First-principles data

Compound, Space group, System, Method, Mean electron effective mass [m_e], experiment
tetragonal BeIn2SiN4, I-42m, -, GGA-PBEsol, 0.19, -
orthorhombic Li2ZnGeS4, Ama2, -, GGA-PBEsol, 0.29, -
monoclinic Al2TeS4, C2/m, +4.5% shear deformation between [010] and [100], rev-vdW-DF2, 0.38, -
monoclinic silicon(IV) oxide, P21/c, -, TASK, 0.59, "SiO2 (amorphous): electron mass 0.5 m_e (film, tunnelling effective mass, thermally grown thin oxide, Fowler-Nordheim tunnelling)"